Ba2Pd4As3Bi [C222] / DFT-PBEsol / near-Fermi-level density of states (DOS, window half-width ≈ 0.4 eV) 0.549 states/eV per atom
SrZn3 [C2/m], (100) surface, 10.6 Å film / DFT-r2SCAN / average distance from each atom to its closest neighbor 2.694 Å / z_max − z_min of the slab's atomic positions 9.587 Å / shortest interatomic distance 2.426 Å
Au3 Si1 Y2 [#25] / DFT-r2SCAN / V/N 21 Å³/atom
Be2 S1 Se4 Zn3(100) surface [#119], 7.6 Å film / DFT-r2SCAN / conduction band minimum below the vacuum level 3.1 eV
Sr2Ti2AsSbOF2 [I4mm], Cl substituting for O, 1 in 4 / r2SCAN-L / near-Fermi-level density of states (DOS, window half-width ≈ 0.4 eV) 0.412 states/eV per atom
ordered Ga0.5Al0.5Se0.5S0.5 [#156], 2D sheet, 2 layers / rVV10 / cleaving energy 0.3 J/m²
ordered Ga0.875Al0.125As0.875Sb0.125 [#160], neutral antimony-on-gallium antisite (site 3 of 7), 48-atom cell, from the pure elements / DFT-r2SCAN / formation enthalpy 2.7 eV
Zr2AuAg [P4mm], neutral Zr-on-Ag antisite, 32-atom cell, from the pure elements / r2SCAN+SOC (remark: doubtful: it includes the strain energy of another functional's geometry) / formation enthalpy 1.2 eV
Al1 Nb1 O4(010) surface [#15], 10.1 Å film / DFT-HSE06 / theoretical smallest direct gap 4.560 eV
In3 La1 Mg1 Sr3 [#160] / DFT-HSE06 (remark: doubtful: it includes the strain energy of another functional's geometry) / ΔH_f -0.4 eV atom⁻¹
Cs3 H5 Pt1 [#127], potassium incorporated on the cesium sublattice (14-fold site), 1 in 12 / DFT-PBEsol / energy of substitution 0.3 eV
Al6 La2 Pd5 Pt3 [#6] / DFT-HSE06 / theoretical VBM–CBM gap 0.0 eV
Li2 O3 Si1(110) surface [#36], 14.0 Å film / HSE06@PBE / conduction band minimum below the vacuum level 1.2 eV
BaCaPt [P4/nmm], (101) surface, 12.2 Å film / r2SCAN+SOC / surface energy σ 0.7 J/m²
Al1 C3 Hf2 Ta2 [#194] / MGGAC / near-Fermi-level density of states (DOS, window half-width ≈ 0.4 eV) 0.245 states/eV per atom
As1 Pd4(001) surface [#114], 5.7 Å film / DFT-HSE06 / work function 4.7 eV
Ge1 La1 Ru1 [#129] / DFT-PBEsol / near-Fermi-level density of states (DOS, window half-width ≈ 0.2 eV) 0.768 states/eV per atom
Ge2 Pd1 Pt1 Si2 V6 [#6] / DFT-PBEsol / V/N 13 Å³/atom
Pd3 Ta1, thin (10-10)-oriented layer, about 14 Å thick ({10-10} on the underlying hexagonal axes) / DFT-r2SCAN / near-Fermi-level density of states (DOS, window half-width ≈ 0.2 eV) 0.548 states/eV per atom
B1 Pt1(10-10) surface [#164], 15.9 Å film / DFT (LDA) / work function 5.7 eV
Nb2CSTe [P3m1], Bi substituting for Te, 1 in 7 / r2SCAN+D3(BJ) / theoretical energy of the lowest unoccupied state relative to the highest occupied state 0.000 eV
In1 Mg2 Rh3(010) surface [#65], 13.2 Å film / DFT (LDA) (remark: doubtful: it includes the strain energy of another functional's geometry) / surface energy σ 1.9 J/m²
S7 Se3 Sn4 Ti1 [#156], phosphorus incorporated on the selenium sublattice (site 1 of 3), 16.7% P / r2SCAN+D3(BJ) / lattice constant a 3.663 Å / cell length c 29.58 Å / mean dopant-site bond length (CN = 3) 2.513 Å / relative change in volume per atom -1.137 %
Ge1 Mn1 Rh1 Ti1(110) surface [#216], 10.5 Å film / BEEF-vdW / maximum local spin moment 2.835 μB
Ag2 Ge1 S1 Se2 [#36], antimony incorporated on the germanium sublattice, 1 in 6 / DFT-r2SCAN / lattice constant a 12.22 Å / cell length b 7.145 Å / cell length c 6.783 Å / mean dopant-site bond length (CN = 4) 2.640 Å / relative change in volume per atom 0.996 %
Hg2 Mg1 Te3 [#156], bismuth incorporated on the tellurium sublattice (site 3 of 6), 1 in 18 / DFT-r2SCAN / energy of substitution 1.6 eV
Cs2InCrI5Cl [I4mm] / DFT-HSE06 (remark: not the ground state; doubtful: the cell and its end members may not have kept one structure) / Cs2InCrCl6–Cs2InCrI6 mixing energy (Fm-3m endmembers as reference) 6.939 meV atom⁻¹
Al3 Ga4 Sb7 [#1], silicon incorporated on the aluminum sublattice (site 1 of 2), 1 in 6 / DFT-PBEsol (remark: doubtful) / energy of substitution 1.3 eV
LaFe2PN [Cmcm] / DFT-PBEsol / θ_D^el 515.0 K
ZnN2O6 [Pa-3], neutral Zn vacancy, 36-atom cell, from the pure elements / DFT (LDA) (remark: doubtful: it includes the strain energy of another functional's geometry) / formation enthalpy 5.8 eV
TiTa4NbC6 [Pmm2], Sn substituting for Nb, 1 in 4 / optB88-vdW / near-Fermi-level density of states (DOS, window half-width ≈ 0.4 eV) 0.319 states/eV per atom
N6 Sc3 Ta1 Ti2 [#12], neutral scandium-on-titanium antisite, 36-atom cell / HSEsol / near-Fermi-level density of states (DOS, window half-width ≈ 0.4 eV) 0.235 states/eV per atom